At the r2SCAN level, an In atom (bonded to 5 O; to 6 O without the defect; 2.06 Å from the defect) at an O vacancy (charge +2; the missing O was bonded to 3 In; nearest metals In at 2.1 Å, In at 2.1 Å, In at 2.3 Å, In at 3.5 Å and In at 3.6 Å) in In2O3 in the amorphous phase (remark: not checked against measurements; a learned potential made the glass; includes a lasting rearrangement of the glass; without the cell's charged background, about 0.2 eV higher per unit of positive charge; with the core hole its sign may differ) shows an initial-state In 1s binding-energy shift (relative to its element's mean in the defect-free film) of 0.13 eV and an initial-state In 1s binding-energy shift (relative to the same atom without the defect) of 0.40 eV.

At the r2SCAN level, an In atom (bonded to 6 O; 2.69 Å from the defect) at an O vacancy holding one H (charge +1; as H on metal; the missing O was bonded to 4 In; nearest metals In at 2.2 Å, In at 2.3 Å, In at 2.5 Å, In at 2.7 Å and Zn at 2.9 Å) in amorphous In-Zn-O with In:Zn = 5:1 (remark: not checked against measurements; a learned potential made the glass; without the cell's charged background, about 0.2 eV higher per unit of positive charge; with the core hole its sign may differ) shows an initial-state In 1s binding-energy shift (relative to its element's mean in the defect-free film) of 0.38 eV and an initial-state In 1s binding-energy shift (relative to the same atom without the defect) of -0.20 eV.